Simulation summary

Pb2ZrTaO6 (space group #123) by DFT-PBEsol → E_form -2.33 eV per atom